Computed values

Ta3Al (Cmcm) was studied in r²SCAN+rVV10, where its K_0 equals 192 GPa.
Within r2SCAN, BaMg3In9 (C2/m, monoclinic) is found to have a K_0 of 40 GPa.
Sc2Co12Si7 (P-6, hexagonal) was studied in r2SCAN, where its K_0 equals 188 GPa.
Co2Sn3Te3 (R-3) was studied in r2SCAN, where its K_0 equals 80 GPa.